Calculated properties

harmonic transition-state theory on optB88-vdW//rev-vdW-DF2 predicts that the surface reaction CH₃OH_ads → CH₃O_ads + H_ads on Ir(211) with 1.8 × 10¹⁴ cm⁻² of preadsorbed CH₂CHCH₂ (simulation cell of 1.09 nm² in the surface plane) (remark: the same calculation in rev-vdW-DF2 missed its lab check on clean surfaces' barriers) has a log10(k1/s⁻¹), forward step, T = 200 °C of 9.7, a log10(k1/s⁻¹), forward step, T = 300 °C of 10.2, a log10(k1/s⁻¹), forward step, T = 400 °C of 10.6 and a log10 of the reverse reaction rate per site in s⁻¹ at unit coverages and 300 °C of 2.9.

CCSD(T)//ωB97X-D3(BJ) predicts that the gas-phase dissociative electron attachment e⁻ + Sc(vinyl)3 → Sc(vinyl)2 + C2H3⁻ (remark: not checked against measurements) has a minimum energy thermochemically required for the reaction at 0 K of 3.14 eV.

r2SCAN+rVV10 predicts that NO on hydroxylated β-Ga₂O₃(010) carrying 5.8 on-top and 5.8 bridging OH groups per square nanometre (adsorbed without dissociation, 0.73/nm²) has a net charge of the adsorbed species by Bader partitioning of -0.02 e, an adsorption-induced vacuum level shift of -0.07 eV and a modulus of the adsorbate's Hirshfeld-projected spin magnetic moment of 0.90 Bohr magnetons.

PBEsol predicts that a single Re adatom on bare AlN(10-10) (remark: the same calculation in r2SCAN+rVV10 missed its lab check on metal adatoms; functionals disagree on its spin) has an adatom binding energy relative to the free atom (negative = bound) of -3.406 eV.

r2SCAN+rVV10 predicts that the rearranged fluorinated (0001) surface of hexagonal La₂O₃, with F, after uptake of 5.0 HF per nm² (lateral cell area of 1.20 nm²) (remark: a rebuilt layer, which a real surface needn't reach) has a mean Bader charge of lifted surface O bonded to 1 H from the added atoms, before modification of -1.37 e, a mean Bader charge of lifted surface O bonded to 1 H from the added atoms, after modification of -1.29 e, an average length of the intact O–La back bonds before surface modification (lifted surface O bonded to 1 added H) of 2.379 Å and an average length of the intact O–La back bonds after surface modification (lifted surface O bonded to 1 added H) of 2.561 Å.

harmonic transition-state theory on RPBE//rev-vdW-DF2 gives the AlH₂–H bond-breaking step AlH₃* → AlH₂* + H* on Al-terminated D023-ZrAl₃(110) a log10(k1/s⁻¹), forward step, T = 200 °C of 10.1, a log10(k1/s⁻¹), forward step, T = 300 °C of 10.7, a log10(k1/s⁻¹), forward step, T = 400 °C of 11.1, a log10 of the reverse reaction rate per site in s⁻¹ at unit coverages and 300 °C of 11.5 and a log10 γ at 300 °C, γ = reaction probability per gas-surface collision of 0.0.

r2SCAN gives an O atom (bonded to 1 Ga and 3 Zn; 3.67 Å from the defect) at an O vacancy (charge 0; the missing O was bonded to 1 Ga and 2 Zn; nearest metals Ga at 1.5 Å, Zn at 1.5 Å, Zn at 1.8 Å, Ga at 3.1 Å and Zn at 3.2 Å) in amorphous ternary oxide containing gallium and zinc in a mole ratio of 1 to 5 (remark: such values missed their lab check; a learned potential made the glass; the sign means little, as η is near 1) a ¹⁷O C_Q of 2.75 MHz and an asymmetry parameter of the nuclear quadrupole interaction of 0.90.

DLPNO-CCSD(T)/CBS//B3LYP-D4 plus ωB97M-V/SMD solvation gives the aqueous reaction H2O + Al(OH)2(OAlCl2(H2O))(H2O) → AlCl2(OH)(H2O) + Al(OH)3(H2O) (undissociated molecules at 1 mol/L in pure water, no explicit solvent) (remark: checked against only a few measurements) a Gibbs free energy of reaction at 25 °C of 37.1 kJ mol⁻¹.